First-principles data

methylated amorphous SiO2 (a model of SiOCH), with 2.8 Si-CH3 and 1.4 OH per nm², reaction O-H* + Ru(tmm)(CO)3 → O-Ru(CO)3(tmm·H)* (Ru(tmm)(CO)3 = tricarbonyl(trimethylenemethane)ruthenium) at a full inhibitor layer of (tert-butyl)(dimethylamino)dimethylsilane (bound by SiMe2(tBu)(NMe2) + H* → SiC6H15* + C2H7N; 0.7 per nm²), 1.45 nm² cell, gas at 10 Pa by transition-state theory on ωB97M-V//r²SCAN+rVV10 (remark: not checked against measurements; one patch of a glass that a learned potential made; the product can fall back, so it assumes a further step that takes 1 s; the slab may have a lower form; with estimated vibrations) → log10 of the site-normalized net reaction rate in s⁻¹ at 150 °C, with competing channels neglected -17.2, log10 of the site-normalized net reaction rate in s⁻¹ at 250 °C, with competing channels neglected -16.1, log10 of the site-normalized net reaction rate in s⁻¹ at 350 °C, with competing channels neglected -15.7
bare Ru(0001), reaction [C4H9Si]H* + Hf(NMe2)4 → [C4H9Si]Hf(NMe2)3* + HNMe2 (Hf(NMe2)4 = tetrakis(dimethylamido)hafnium) at a full inhibitor layer of butylsilane (bound by SiH3(nBu) → SiC4H10* + H2; 6.3 per nm²), 1.57 nm² cell, gas at 10 Pa by transition-state theory on rev-vdW-DF2//r²SCAN+rVV10 (remark: not checked against measurements; from a constrained structure, not a true saddle; the final products' energy is unknown; the reference layer relaxed to a lower form; with estimated vibrations) → log10 of the site-normalized net reaction rate in s⁻¹ at 150 °C, with competing channels neglected -136.9, log10 of the site-normalized net reaction rate in s⁻¹ at 250 °C, with competing channels neglected -112.0, log10 of the site-normalized net reaction rate in s⁻¹ at 350 °C, with competing channels neglected -95.1
bare W(110) surface, reaction SiH2(NEt2)2 → SiH2(NEt2)* + NEt2* (SiH2(NEt2)2 = bis(diethylamino)silane) at a full inhibitor layer of aniline (bound by aniline → C6H6N* + ½ H2; 2.7 per nm²), in-plane cell area 1.48 nm², pressure of the gas 10 Pa by transition-state theory on rev-vdW-DF2//r²SCAN+rVV10 (remark: not checked against measurements; the inhibitors move aside, over an unknown barrier; the product can fall back, so it assumes a further step that takes 1 s; with estimated vibrations) → log10 of the site-normalized net reaction rate in s⁻¹ at 150 °C, with competing channels neglected -31.7, log10 of the site-normalized net reaction rate in s⁻¹ at 250 °C, with competing channels neglected -28.9, log10 of the site-normalized net reaction rate in s⁻¹ at 350 °C, with competing channels neglected -26.9
Cu(100) bearing 0.5 ML of fourfold-hollow Cl in a centred (2×2) arrangement, reaction Ru(tmm)(CO)3 → C7H5O3Ru* + H* (by C-H scission, on the surface's metal atoms; Ru(tmm)(CO)3 = tricarbonyl(trimethylenemethane)ruthenium), in-plane cell area 1.01 nm², pressure of the gas 10 Pa by transition-state theory on r²SCAN+rVV10 (remark: this method missed its lab check on sticking probabilities; a higher saddle may lie on the way; assumes that the H is carried off; with estimated vibrations) → log10 of the site-normalized net reaction rate in s⁻¹ at 150 °C, with competing channels neglected -28.1, log10 of the site-normalized net reaction rate in s⁻¹ at 250 °C, with competing channels neglected -22.9, log10 of the site-normalized net reaction rate in s⁻¹ at 350 °C, with competing channels neglected -19.3, log10 of the site-normalized net reaction rate in s⁻¹ at 450 °C, with competing channels neglected -16.7
TiN(100) (clean surface), reaction Ru(tmm)(CO)3 → Ru(tmm)(CO)2* + CO* (Ru(tmm)(CO)3 = tricarbonyl(trimethylenemethane)ruthenium) at a full inhibitor layer of imidazole (bound by imidazole → C3H3N2* + ½ H2; 3.9 per nm²), in-plane cell area 1.78 nm², pressure of the gas 10 Pa by transition-state theory on rev-vdW-DF2//r²SCAN+rVV10 (remark: not checked against measurements; from a constrained structure, not a true saddle; other bonds change too; the inhibitors move aside, over an unknown barrier; the product can fall back, so it assumes a further step that takes 1 s; with estimated vibrations) → log10 of the site-normalized net reaction rate in s⁻¹ at 150 °C, with competing channels neglected -28.0, log10 of the site-normalized net reaction rate in s⁻¹ at 250 °C, with competing channels neglected -25.2, log10 of the site-normalized net reaction rate in s⁻¹ at 350 °C, with competing channels neglected -23.3
amorphous WO3 with 4.1 OH per nm² (a model of tungsten's native oxide), reaction Mo(NMe2)4 → Mo(NMe2)3* + NMe2* (Mo(NMe2)4 = tetrakis(dimethylamido)molybdenum), 1.46 nm² cell, gas at 10 Pa by transition-state theory on rev-vdW-DF2//r²SCAN+rVV10 (remark: this method missed its lab check on sticking probabilities; from a constrained structure, not a true saddle; its electronic state is in doubt; one patch of a glass that a learned potential made; the product can fall back, so it assumes a further step that takes 1 s; with estimated vibrations) → log10 of the site-normalized net reaction rate in s⁻¹ at 150 °C, with competing channels neglected 2.8, log10 of the site-normalized net reaction rate in s⁻¹ at 250 °C, with competing channels neglected 1.3, log10 of the site-normalized net reaction rate in s⁻¹ at 350 °C, with competing channels neglected -1.4, log10 of the site-normalized net reaction rate in s⁻¹ at 450 °C, with competing channels neglected -3.4
amorphous HfO2 with 6.7 OH per nm², reaction O-H* + Hf(NMe2)4 → O-Hf(NMe2)3* + HNMe2 (Hf(NMe2)4 = tetrakis(dimethylamido)hafnium) at a full inhibitor layer of dichlorodimethylsilane (bound by SiMe2Cl2 + H* → SiC2H6Cl* + HCl; 3.3 per nm²), less one molecule per cell,, 1.19 nm² cell, gas at 10 Pa by transition-state theory on optB88-vdW//r²SCAN+rVV10 (remark: not checked against measurements; one patch of a glass that a learned potential made; the top may be a constrained point on the way into the layer; with estimated vibrations) → log10 of the site-normalized net reaction rate in s⁻¹ at 150 °C, with competing channels neglected -1.5, log10 of the site-normalized net reaction rate in s⁻¹ at 250 °C, with competing channels neglected -2.5, log10 of the site-normalized net reaction rate in s⁻¹ at 350 °C, with competing channels neglected -3.1
NH₂- and H-passivated Si(100)-(2×1) with one of each on every dimer and the NH₂ groups lined up on a single side of the row, reaction N-H* + MoO2Cl2 → N-MoO2Cl* + HCl, in-plane cell area 1.18 nm², pressure of the gas 10 Pa by transition-state theory on rev-vdW-DF2//r²SCAN+rVV10 (remark: this method missed its lab check on sticking probabilities; the adsorbed by-product has given its proton to another atom) → log10 of the site-normalized net reaction rate in s⁻¹ at 150 °C, with competing channels neglected 3.1, log10 of the site-normalized net reaction rate in s⁻¹ at 250 °C, with competing channels neglected 2.8, log10 of the site-normalized net reaction rate in s⁻¹ at 350 °C, with competing channels neglected 2.5, log10 of the site-normalized net reaction rate in s⁻¹ at 450 °C, with competing channels neglected 2.0
bare Mo(110) surface, reaction [C4H9S]* + Mo(CO)6 → [C4H9S]Mo(CO)5* + CO at a full inhibitor layer of butanethiol (bound by BuSH → C4H9S* + ½ H2; 5.9 per nm²), in-plane cell area 1.54 nm², pressure of the gas 10 Pa by transition-state theory on rev-vdW-DF2//r²SCAN+rVV10 (remark: not checked against measurements; a structure isn't fully relaxed; from a constrained structure, not a true saddle; the final products' energy is unknown; with estimated vibrations) → log10 of the site-normalized net reaction rate in s⁻¹ at 150 °C, with competing channels neglected -60.9, log10 of the site-normalized net reaction rate in s⁻¹ at 250 °C, with competing channels neglected -49.7, log10 of the site-normalized net reaction rate in s⁻¹ at 350 °C, with competing channels neglected -42.0
bare Co(0001) surface, reaction CoCp(CO)2 → Co(C5H5)(CO)* + CO* (CoCp(CO)2 = dicarbonyl(cyclopentadienyl)cobalt) at a full inhibitor layer of (dimethylamino)trimethylsilane (bound by SiMe3(NMe2) → SiC5H14N* + ½ H2; 2.0 per nm²), in-plane cell area 1.47 nm², pressure of the gas 10 Pa by transition-state theory on optB88-vdW//r²SCAN+rVV10 (remark: not checked against measurements; from a constrained structure, not a true saddle; the product can fall back, so it assumes a further step that takes 1 s; with estimated vibrations) → log10 of the site-normalized net reaction rate in s⁻¹ at 150 °C, with competing channels neglected 2.6, log10 of the site-normalized net reaction rate in s⁻¹ at 250 °C, with competing channels neglected 2.2, log10 of the site-normalized net reaction rate in s⁻¹ at 350 °C, with competing channels neglected 0.7
hydroxylated monoclinic ZrO2(-111), with 4.5 bridging OH per nm², carrying the product of O-H* + Ru(EtCp)(dmpd) → O-Ru(EtCp)* + Hdmpd, reaction Ru(EtCp)* + H2 → RuH* + EtCpH, in-plane cell area 1.33 nm², pressure of the gas 10 Pa by transition-state theory on r²SCAN+rVV10 (remark: not checked against measurements; a barrierless path may exist; from a constrained structure, not a true saddle; includes a rearrangement of the surface; with estimated vibrations) → log10 of the site-normalized net reaction rate in s⁻¹ at 150 °C, with competing channels neglected -26.4, log10 of the site-normalized net reaction rate in s⁻¹ at 250 °C, with competing channels neglected -19.9, log10 of the site-normalized net reaction rate in s⁻¹ at 350 °C, with competing channels neglected -15.5, log10 of the site-normalized net reaction rate in s⁻¹ at 450 °C, with competing channels neglected -12.3
amorphous MoO₃ with an OH density of 4.1 nm⁻², as a model of native Mo oxide, reaction Ru(PhEt)(Et-chd) → Ru(PhEt)* + Et-chd (Ru(PhEt)(Et-chd) = (1-ethyl-1,4-cyclohexadiene)(ethylbenzene)ruthenium), in-plane cell area 1.46 nm², pressure of the gas 10 Pa by transition-state theory on rev-vdW-DF2//r²SCAN+rVV10 (remark: this method missed its lab check on sticking probabilities; a lower path may exist; an upper limit; from a constrained structure, not a true saddle; its electronic state is in doubt; one patch of a glass that a learned potential made; with estimated vibrations) → log10 of the site-normalized net reaction rate in s⁻¹ at 150 °C, with competing channels neglected 0.2, log10 of the site-normalized net reaction rate in s⁻¹ at 250 °C, with competing channels neglected 2.6, log10 of the site-normalized net reaction rate in s⁻¹ at 350 °C, with competing channels neglected 2.8, log10 of the site-normalized net reaction rate in s⁻¹ at 450 °C, with competing channels neglected 2.2
Ge(100) (2×1) reconstructed surface with every dimer atom capped by one H, reaction Ge-H* + Hf(NMe2)4 → Ge-Hf(NMe2)3* + HNMe2 (Hf(NMe2)4 = tetrakis(dimethylamido)hafnium), in-plane cell area 1.28 nm², pressure of the gas 10 Pa by transition-state theory on rev-vdW-DF2//r²SCAN+rVV10 (remark: this method missed its lab check on sticking probabilities) → log10 of the site-normalized net reaction rate in s⁻¹ at 150 °C, with competing channels neglected 1.2, log10 of the site-normalized net reaction rate in s⁻¹ at 250 °C, with competing channels neglected 0.5, log10 of the site-normalized net reaction rate in s⁻¹ at 350 °C, with competing channels neglected 0.0, log10 of the site-normalized net reaction rate in s⁻¹ at 450 °C, with competing channels neglected -0.3